First-principles data

According to SevenNet-l3i5+D3(BJ) (machine-learned potential), GeO$_{8}$SiTi$_{2}$ (#119) has an energy of formation of -2.54 eV/atom.